Simulation summary

LAK on r2SCAN geometries run on amorphous In-Ga-Zn oxide (In:Ga:Zn = 1:1:4), O atom (bonded to 2 In and 2 Zn; 2.88 Å from the defect) at interstitial H (charge +1; as a hydroxyl; nearest metals Zn at 2.3 Å, Zn at 2.4 Å, Zn at 2.4 Å, In at 2.5 Å and Zn at 2.6 Å) (remark: such values missed their lab check; a learned potential made the glass; includes a lasting rearrangement of the glass) finished: NQCC C_Q for ¹⁷O = 2.67 MHz
r2SCAN run on amorphous InGaZnO_x (In/Ga/Zn molar ratio 2/1/2), O atom (bonded to 2 In and 2 Zn; 3.78 Å from the defect) at an O vacancy (charge +2; the missing O was bonded to 3 In; nearest metals In at 2.5 Å, In at 2.5 Å, In at 2.5 Å, In at 3.3 Å and Zn at 3.4 Å) (remark: such values missed their lab check; a learned potential made the glass; includes a lasting rearrangement of the glass) finished: NQCC C_Q for ¹⁷O = 4.14 MHz, quadrupolar asymmetry parameter ηQ = 0.43
r2SCAN with semicore states run on a-InGaZnO₄ at a low density of 5.24 g/cm³, O atom (bonded to 3 In at 2.09 to 2.16 Å), quenched structure 8, no defects (remark: such values missed their lab check; a learned potential made the glass) finished: NQCC C_Q for ¹⁷O = 4.74 MHz
HSE06 on r2SCAN geometries run on amorphous InGaZnO_x (In/Ga/Zn molar ratio 2/2/1), O atom (bonded to 3 In and 1 Zn at 2.02 to 2.35 Å), quenched structure 6, no defects (remark: such values missed their lab check; a learned potential made the glass) finished: NQCC C_Q for ¹⁷O = -1.99 MHz
r2SCAN with semicore states run on amorphous indium zinc oxide with an atomic In:Zn ratio of 1:1, O atom (bonded to 1 In and 2 Zn at 1.90 to 2.16 Å), quenched structure 4, no defects (remark: such values missed their lab check; a learned potential made the glass) finished: NQCC C_Q for ¹⁷O = -2.74 MHz
HSE06 on r2SCAN geometries run on amorphous In-Ga-Zn oxide (In:Ga:Zn = 3:1:2), O atom (bonded to 3 In and 1 Zn; 3.89 Å from the defect) at interstitial H (charge -1; as a hydroxyl; nearest metals In at 2.3 Å, In at 2.4 Å, In at 2.4 Å, In at 2.8 Å and In at 2.9 Å) (remark: such values missed their lab check; a learned potential made the glass; it may ionize in a larger cell; metals trap two of the electrons, and in HSE06 such forms are almost never as stable as charge +1) finished: NQCC C_Q for ¹⁷O = -2.21 MHz
HSE06 on r2SCAN geometries run on amorphous-phase Ga₂O₃, O atom (bonded to 3 Ga; 3.72 Å from the defect) at interstitial H (charge -1; as H on metal; nearest metals Ga at 1.5 Å, Ga at 2.9 Å, Ga at 2.9 Å, Ga at 3.0 Å and Ga at 3.0 Å) (remark: such values missed their lab check; a learned potential made the glass; usually not the lowest form at this charge; includes a lasting rearrangement of the glass) finished: NQCC C_Q for ¹⁷O = 4.97 MHz
r2SCAN run on amorphous In-Ga-Zn oxide (In:Ga:Zn = 4:2:3), O atom (bonded to 2 In and 1 Zn; 2.98 Å from the defect) at interstitial H (charge -1; as a hydroxyl; nearest metals In at 2.3 Å, Zn at 2.5 Å, In at 2.6 Å, Zn at 2.8 Å and In at 2.9 Å) (remark: such values missed their lab check; a learned potential made the glass; metals trap two of the electrons, and in HSE06 such forms are almost never as stable as charge +1; includes a lasting rearrangement of the glass) finished: NQCC C_Q for ¹⁷O = 5.58 MHz, quadrupolar asymmetry parameter ηQ = 0.08
r2SCAN run on amorphous indium zinc oxide with an atomic In:Zn ratio of 5:1, O atom (bonded to 3 In; 3.26 Å from the defect) at interstitial H (charge -1; as H on metal; nearest metals In at 1.9 Å, In at 1.9 Å, In at 2.1 Å, In at 3.0 Å and In at 3.2 Å) (remark: such values missed their lab check; a learned potential made the glass; usually not the lowest form at this charge) finished: NQCC C_Q for ¹⁷O = 5.13 MHz, quadrupolar asymmetry parameter ηQ = 0.36
HSE06 on r2SCAN geometries run on amorphous In-Ga-Zn oxide (In:Ga:Zn = 1:1:2), O atom (bonded to 1 In, 1 Ga and 2 Zn; 3.65 Å from the defect) at an O vacancy holding one H (charge +1; as H on metal; the missing O was bonded to 1 In and 2 Zn; nearest metals Zn at 1.8 Å, Zn at 1.9 Å, In at 2.8 Å, Zn at 2.8 Å and Zn at 3.3 Å) (remark: such values missed their lab check; a learned potential made the glass) finished: NQCC C_Q for ¹⁷O = -3.25 MHz
HSE06 on r2SCAN geometries run on amorphous InGaZnO_x (In/Ga/Zn molar ratio 4/1/1), O atom (bonded to 3 In; 2.87 Å from the defect) at an O vacancy (charge +2; the missing O was bonded to 3 In and 1 Zn; nearest metals In at 2.3 Å, In at 2.4 Å, In at 2.4 Å, Zn at 2.7 Å and Ga at 3.6 Å) (remark: such values missed their lab check; a learned potential made the glass; includes a lasting rearrangement of the glass) finished: NQCC C_Q for ¹⁷O = 4.24 MHz
LAK on r2SCAN geometries run on amorphous In-Ga-Zn oxide (In:Ga:Zn = 5:1:3), O atom (bonded to 2 In and 2 Zn at 1.93 to 2.51 Å), defect-free, quenched sample 2 (remark: such values missed their lab check; a learned potential made the glass) finished: NQCC C_Q for ¹⁷O = 2.49 MHz
r2SCAN run on amorphous InGaZnO_x (In/Ga/Zn molar ratio 1/3/2), O atom (bonded to 1 In and 2 Ga; 3.95 Å from the defect) at an O vacancy (charge 0; the missing O was bonded to 1 In, 1 Ga and 1 Zn; nearest metals Ga at 1.4 Å, Zn at 1.6 Å, In at 2.4 Å, Ga at 3.1 Å and In at 3.4 Å) (remark: such values missed their lab check; a learned potential made the glass) finished: NQCC C_Q for ¹⁷O = 5.62 MHz, quadrupolar asymmetry parameter ηQ = 0.46
HSE06 on r2SCAN geometries run on amorphous In-Ga-Zn oxide (In:Ga:Zn = 3:1:1), O atom (bonded to 4 In; to 3 In without the defect; 2.57 Å from the defect) at interstitial H (charge -1; as H on metal; nearest metals In at 1.8 Å, Ga at 1.8 Å, In at 3.1 Å, Ga at 3.1 Å and In at 3.4 Å) (remark: such values missed their lab check; a learned potential made the glass; usually not the lowest form at this charge) finished: NQCC C_Q for ¹⁷O = 4.45 MHz
LAK on r2SCAN geometries run on amorphous indium zinc oxide with an atomic In:Zn ratio of 1:5, O atom (bonded to 2 In and 2 Zn at 1.99 to 2.27 Å), quenched structure 2, no defects (remark: such values missed their lab check; a learned potential made the glass) finished: NQCC C_Q for ¹⁷O = 2.14 MHz
HSE06 on r2SCAN geometries run on amorphous gallium zinc oxide with an atomic Ga:Zn ratio of 5:1, O atom (bonded to 3 Ga; to 4 Ga without the defect; 3.02 Å from the defect) at an O vacancy (charge +2; the missing O was bonded to 3 Ga; nearest metals Ga at 2.3 Å, Ga at 2.3 Å, Ga at 2.6 Å, Ga at 2.8 Å and Ga at 3.5 Å) (remark: such values missed their lab check; a learned potential made the glass) finished: NQCC C_Q for ¹⁷O = 3.43 MHz
LAK on r2SCAN geometries run on amorphous InGaZnO_x (In/Ga/Zn molar ratio 2/1/1), O atom (bonded to 1 Ga and 3 Zn; 3.74 Å from the defect) at interstitial H (charge -1; as a hydroxyl; nearest metals Ga at 2.4 Å, Ga at 2.7 Å, In at 2.7 Å, Ga at 2.8 Å and Ga at 3.1 Å) (remark: such values missed their lab check; a learned potential made the glass; the structure isn't a minimum in HSE06; it may ionize in a larger cell; metals trap two of the electrons, and in HSE06 such forms are almost never as stable as charge +1) finished: NQCC C_Q for ¹⁷O = -2.80 MHz
r2SCAN run on amorphous InGaZnO_x (In/Ga/Zn molar ratio 1/3/6), O atom (bonded to 2 Ga and 2 Zn; 3.07 Å from the defect) at interstitial H (charge -1; as H on metal; nearest metals Zn at 1.6 Å, Zn at 1.7 Å, Zn at 2.7 Å, Zn at 3.0 Å and Zn at 3.0 Å) (remark: such values missed their lab check; a learned potential made the glass; usually not the lowest form at this charge; the sign means little, as η is near 1) finished: NQCC C_Q for ¹⁷O = 2.24 MHz, quadrupolar asymmetry parameter ηQ = 0.90